Calculated properties

According to r2SCAN with HSE06 band edges, As vacancy in CaAs2O6 (P-31m) has an E(4−/5−) - E_VBM of 5.49 eV and an E_CBM - E(4−/5−) of 0.22 eV.
At the r2SCAN with HSE06 band edges level, a vacant Al site (Va_Al) in CaAl4O7 (C2/c) (8f (0.12, 0.44, 0.74), growth conditions giving the lowest defect formation energy) shows a defect formation energy at mid-gap of 3.61 eV.